Computed values

Calculations on H⁺ release from CH2O2 forming CHO2⁻ in aqueous medium (ligand, in any protonation state: formate) with PBE0-D3(BJ)/SMD//B3LYP-D4 with 12 explicit outer waters (remark: the method's mean absolute error on like measurements is 1.6 log units) yield an acid dissociation constant (pKa) at 25 °C of 0.9.

With harmonic transition-state theory on rev-vdW-DF2, we obtain for the reaction Co(EtCp)2* + H* → Co(EtCp)* + EtCpH* on Al/Co-terminated CoAl(110) (EtCpH: 1-ethylcyclopentadiene) (remark: this method missed its lab check on barriers; DFT didn't follow the whole path) a log10 of the site-normalized forward rate constant in s⁻¹ at unit coverages, 200 °C of -0.6, a log10 of the site-normalized forward rate constant in s⁻¹ at unit coverages, 300 °C of 1.8, a log10 of the site-normalized forward rate constant in s⁻¹ at unit coverages, 400 °C of 3.5 and a lg(k_rev/s⁻¹) at 300 °C, site-normalised, unit coverages of -6.4.

Calculations on solute Mn atoms in hafnium nitride in Fm-3m, no. 225 (Δμi ≤ 0 and vacancy E_f ≥ 0 as the only bounds on the rich limits, no limits from other compounds) with r2SCAN (remark: this method missed its lab check) yield an equilibrium activation energy for diffusion by the Hf vacancy mechanism, relative to its most stable site (Hf-rich limit) of 4.58 eV, an equilibrium activation energy Q for diffusion via N vacancies in the Hf-rich limit, measured from its lowest-energy site of 5.20 eV, an equilibrium activation energy Q for diffusion via Hf vacancies in the N-rich limit, measured from its lowest-energy site of 3.70 eV and an equilibrium activation energy for diffusion by the N vacancy mechanism, relative to its most stable site (N-rich limit) of 7.85 eV.

Calculations on a surface Al atom (bonded to 9 Al, and to Si of the adsorbate; 0.2 Å above the adsorbate-free surface's top heavy atom) beside reacted SiCl4 (split into Cl3Si (on Al) and Cl (on Al)) on pristine aluminum (111) substrate (surface coverage 0.91 nm⁻²) with PBEsol ΔSCF on r2SCAN+rVV10 geometries (remark: its lab check passed, but had no case like this; other products may be lower) yield an Al 2p3/2 binding energy (referenced to the Fermi level, calibrated to one measured line) of 72.64 eV and a ΔEB(Al 2p3/2) relative to the substrate line of 0.00 eV.

With HSE06 on r2SCAN+rVV10 geometries, we obtain for Be-doped rock-salt MgO (4 Be replacing Mg in 16 formula units) (one quasi-random supercell, (111)-oriented film, +2% epitaxial strain, P1 symmetry) (remark: not checked against measurements; for one orientation of the dopants) a computed band gap of 6.18 eV.

Calculations on lutetium dodecaboride in Fm-3m, no. 225 (relaxed using the r2SCAN functional) with r2SCAN + Boltzmann transport with a constant relaxation time (remark: this method missed its lab check on Hall coefficients for a constant mean free path) yield an ordinary RH (295 K, B → 0) of -4.45 ×10⁻¹⁰ m³/C.

Calculations on the intermediate in the aqueous cleavage of the Si-C bond of SiF3-CH3 (a cluster model of a low-k organosilicate) by two HF (3 further explicit waters, etchant at 1 mol/L, its parts already together, associative path; at this point: adduct) with B3LYP-D4/C-PCM yield an interatomic distance r(Si-C) for the bond to the departing group of 1.853 Å.

With rev-vdW-DF2, we obtain for cyclo[CH(SiCl3)CHCHCHCH](ads) on Mo3Si(110), Si-terminated a shortest C-Si distance (adsorbate C, surface Si) of 2.03 Å, a shortest C-Mo distance (adsorbate C, surface Mo) of 2.28 Å, a max. Cl-Si bond length (adsorbate) of 2.06 Å, a Si-C bond length of the adsorbed species of 1.88 Å and a max. C-C bond length (adsorbate) of 1.55 Å.

Calculations on the reaction SiH* → H* + Si* on Rh(111) precovered with 7.0 SiCl per nm² (1.01 nm² cell) with harmonic transition-state theory on RPBE//rev-vdW-DF2 (remark: the barrier may be too high, as the path starts above the reactants' lowest state; the layer rearranges into a higher form than its reference, and a lower one may exist) yield a 200 °C forward rate constant, log10(k/s⁻¹) of 2.6, a 300 °C forward rate constant, log10(k/s⁻¹) of 4.5, a 400 °C forward rate constant, log10(k/s⁻¹) of 5.8 and a lg(k_rev/s⁻¹) at 300 °C, site-normalised, unit coverages of 5.9.

Calculations on Ir on Si's site in α-quartz SiO2 in P3221 (net spin 2 μB at charge +1 and 3 μB at charge 0, in a metastable form at charge +1) with HSE06 (remark: from an extrapolated curve; such barriers missed their lab check, and real ones can be far lower) yield a hole capture barrier Eb (classical, CCD, initial charge state q = 0) of 0.09 eV.

With r2SCAN+rVV10, we obtain for epitaxial Os strained to the in-plane lattice of Ir(111) (2-layer film) a work function (WF) of 5.45 eV, a shortest interfacial bond length to substrate Ir of 2.68 Å, a QTAIM (Bader) charge per atom of the first layer of 0.17 e, a magnitude of the Hirshfeld spin population N↑ − N↓ per atom in the top layer of 0.00 μB and a surface-layer d-band centre with respect to the Fermi level of -1.90 eV.

With harmonic transition-state theory on r2SCAN+rVV10//rev-vdW-DF2, we obtain for the reaction SiBr2I2* → SiBrI2* + Br* on Si-terminated TaSi2(10-12) (remark: the same calculation in rev-vdW-DF2 missed its lab check on barriers; the path may rise further; only an estimate, as no saddle converged; further bonds break past the saddle) a 200 °C forward rate constant, log10(k/s⁻¹) of 9.0, a 300 °C forward rate constant, log10(k/s⁻¹) of 9.7, a 400 °C forward rate constant, log10(k/s⁻¹) of 10.1, a lg(k_rev/s⁻¹) at 300 °C, site-normalised, unit coverages of -4.1 and a log10 of the reactive uptake coefficient per gas-surface collision at T = 300 °C of -2.5.

With r2SCAN with half a core hole, we obtain for an O atom (neighbours In at 2.06 Å (which has 5 O), In at 2.08 Å (6 O), In at 2.10 Å (6 O)) in amorphous 3:1:2 indium-gallium-zinc oxide (sample from quench run 4, no defects, structurally rearranged to lower energy, line broadening of 1 eV, absolute energy scale set by the measured peak of ZnO) (remark: such values missed their lab check; a learned potential made the glass) an oxygen K-edge photoabsorption onset (defined by σ reaching 0.25 Mb) of 530.89 eV, a spectral centroid Ec of the oxygen K-edge absorption in the range 528 to 548 eV of 538.50 eV, a position of the 1st of 3 absorption peaks at the O K edge of 533.3 eV, an O K-edge absorption peak energy (2nd of 3 peaks) of 537.3 eV and an O K-edge XAS peak energy E_peak (3rd of 3) of 540.0 eV.

With r2SCAN ΔSCF on r2SCAN+rVV10 geometries, we obtain for a Si atom (in ClSi; bonded to Cl, and to 3 Ru of the surface) of reacted Si2Cl6 (split into ClSi (on Ru), 3 × Cl (on Ru) and Cl2Si (on Ru)) on pristine ruthenium (0001) substrate (surface coverage 0.99 nm⁻²) (remark: not checked against measurements; other products may be lower) a vacuum-referenced Si 2p3/2 binding-energy shift (work function of the adsorbate-free surface added) vs. gas-phase Si2Cl6 (Si bonded to 3 Cl and Si) of -4.30 eV, an initial-state contribution to the Si 2p3/2 core-level shift relative to Si bonded to 3 Cl and Si in gas-phase Si2Cl6 (work function of the adsorbate-free surface added) of -1.29 eV and a final-state relaxation component of the Si 2p3/2 chemical shift referenced to Si bonded to 3 Cl and Si in the free Si2Cl6 molecule after adding the work function of the surface without the adsorbate of -3.01 eV.

With ωB97M-V/SMD//B3LYP-D4, we obtain for the aqueous cleavage of the Si-O bond of Si(OSiH3)2F-OSiH3 (a cluster model of SiO2) by H2SO4 (3 further explicit waters, etchant at 1 mol/L, its parts already together, associative path) (remark: this method missed its lab check) a gas-phase electronic contribution to ΔG‡ at 25 °C of -62.1 kJ/mol, a continuum solvation component of the Gibbs free energy barrier at 25 °C of 61.1 kJ/mol, a zero-point component ΔE_ZPE of the Gibbs activation energy at 25 °C of 10.4 kJ/mol, a thermal enthalpy contribution to the Gibbs free energy of activation at 25 °C of -3.2 kJ/mol and an entropic barrier −TΔS‡ at 25 °C of 69.0 kJ/mol.

Calculations on the reaction N-H* + Ru(acac)3 → N-Ru(acac)2* + Hacac (Ru(acac)3 = tris(acetylacetonato)ruthenium) at a full inhibitor layer of acetic acid (bound by AcOH + NH2* → C2H3O2* + NH3; 4.3 per nm²) on amorphous Si3N4 with 4.3 NH2 and 4.3 NH per nm² (1.16 nm² cell, gas at 10 Pa) with transition-state theory on optB88-vdW//r2SCAN+rVV10 (remark: not checked against measurements; crowded by its periodic images; from a constrained structure, not a true saddle; its edge-sharing tetrahedra may be unusually reactive; one patch of a glass that a learned potential made; the final products' energy is unknown; the slab has a lower form; with estimated vibrations) yield a log10 of net reaction events per site per second at 150 °C, disregarding competing reactions of -35.2, a log10 of net reaction events per site per second at 250 °C, disregarding competing reactions of -29.2 and a log10 of net reaction events per site per second at 350 °C, disregarding competing reactions of -25.1.